* fluorinated anatase TiO2(001), with 4.7 terminal F per nm², after adsorbing 1.6 HF per nm², 1.28 nm² cell: r2SCAN+rVV10 (remark: a rebuilt layer, which a real surface needn't reach) Q_Bader (mean, before modification) of surface O that ends up bonded to 2 added H -1.08 e, mean atoms-in-molecules (AIM) Bader charge after the modification for surface O having 2 added H in its coordination shell -1.22 e, pre-modification average O–Ti back-bond distance (bonds that remain unbroken) at surface O sites that bind 2 added H 1.786 angstrom, average length of the unbroken O–Ti back bonds after surface modification, for surface O atoms with 2 added H attached 2.117 angstrom
* a rearranged form of bare C54-TiSi2(001), after adsorbing 11.5 I per nm², 1.57 nm² cell: r2SCAN+rVV10 (remark: a rebuilt layer, which a real surface needn't reach) Q_Bader (mean, before modification) of surface Ti that ends up bonded to 2 added I 1.24 e, mean atoms-in-molecules (AIM) Bader charge after the modification for surface Ti having 2 added I in its coordination shell 1.32 e, average intact back-bond distance to Si and Ti prior to modification, for surface Ti subsequently coordinated by 2 added I 2.603 angstrom, average length of intact back bonds to Si and Ti after modification, for surface Ti bonded to 2 added I 2.699 angstrom
* hydroxylated bixbyite Y2O3(111), with 3.1 bridging OH per nm², after adsorbing 3.1 HCl per nm², 1.94 nm² cell: r2SCAN+rVV10 (remark: a rebuilt layer, which a real surface needn't reach) Q_Bader (mean, before modification) of surface Y that ends up bonded to 1 added Cl 2.21 e, mean atoms-in-molecules (AIM) Bader charge after the modification for surface Y having 1 added Cl in its coordination shell 2.23 e, pre-modification average Y–O back-bond distance (bonds that remain unbroken) at surface Y sites that bind 1 added Cl 2.302 angstrom, average length of the unbroken Y–O back bonds after surface modification, for surface Y atoms with 1 added Cl attached 2.338 angstrom
* bare m-ZrO₂(001) + 11.2 HBr(ads)/nm² in a rearranged geometry, A = 1.07 nm² per surface cell: r2SCAN+rVV10 (remark: a rebuilt layer, which a real surface needn't reach) mean Bader charge before the modification, lifted surface Zr bonded to 6 Br of the added atoms 2.60 e, post-modification mean Bader charge, lifted surface Zr bonded to 6 added Br 2.25 e
* hydroxylated α-Al2O3(1-102), with 4.1 terminal OH and 4.1 bridging OH per nm², after replacing 8.2 OH per nm² by Br, 1.22 nm² cell: r2SCAN+rVV10 (remark: a rebuilt layer, which a real surface needn't reach; the starting surface has a lower form) Q_Bader (mean, before modification) of surface Al that ends up bonded to 1 added Br 2.59 e, mean atoms-in-molecules (AIM) Bader charge after the modification for surface Al having 1 added Br in its coordination shell 2.56 e, pre-modification average Al–O back-bond distance (bonds that remain unbroken) at surface Al sites that bind 1 added Br 1.915 angstrom
* GaN(0001) (initially 0.75 ML NH₂ + 0.25 ML NH₃ filling the Ga top sites) with 8.6 Br atoms per nm² in place of NH₂, A = 1.05 nm² per surface cell: r2SCAN+rVV10 (remark: a rebuilt layer, which a real surface needn't reach; the polar slab has an unscreened field) mean Bader charge before the modification, lifted surface Ga bonded to 2 Br of the added atoms 1.67 e, post-modification mean Bader charge, lifted surface Ga bonded to 2 added Br 1.57 e
* hydroxylated rutile SnO₂(110) with 4.7 terminal and 4.7 bridging OH per nm², 7.0 OH per nm² of which were then replaced by Br, A = 1.29 nm² per surface cell: r2SCAN+rVV10 (remark: sensitive to the slab's thickness) Q_Bader (mean, before modification) of surface Sn that ends up bonded to 1 added Br 2.61 e, mean atoms-in-molecules (AIM) Bader charge after the modification for surface Sn having 1 added Br in its coordination shell 2.49 e, pre-modification average Sn–O back-bond distance (bonds that remain unbroken) at surface Sn sites that bind 1 added Br 2.069 angstrom, average length of the unbroken Sn–O back bonds after surface modification, for surface Sn atoms with 1 added Br attached 2.060 angstrom
* diamond(100)-(2×1), with one H on each dimer atom, after adsorbing 1.0 O per nm², A = 1.01 nm² per surface cell: r2SCAN+rVV10 (remark: a rebuilt layer, which a real surface needn't reach) Q_Bader (mean, before modification) of surface C that ends up bonded to 1 added O 0.01 e, mean atoms-in-molecules (AIM) Bader charge after the modification for surface C having 1 added O in its coordination shell 0.52 e, avg. C-C back bond length, surface before modification, intact bonds, surface C with 1 added O 1.538 angstrom, mean interatomic distance along intact C–C back bonds in the modified surface, for surface C binding 1 added O 1.532 angstrom